Computed values

According to HSE06, Cu2HOI in Pnma has a calculated energy gap of 2.32 eV. According to MACE-MPA-0 (machine-learned potential), LuSi2TaO8 in I-4m2 has a polycrystalline shear modulus in the Voigt-Reuss-Hill approximation of 98.60 GPa, an aggregate Young's modulus Y (VRH) of 255.4 GPa, a c11 of 388.6 GPa, a c12 of 70.57 GPa, a c13 of 129.0 GPa and a c33 of 453.6 GPa. At the PBEsol level, In2GaAlN4 in I-4 (+3% shear strain between [100] and [001]) shows a calculated energy gap of 0.87 eV. According to SevenNet-0 (machine-learned potential), MoTaC2 in Imm2 has a formation energy of -0.18 eV/atom.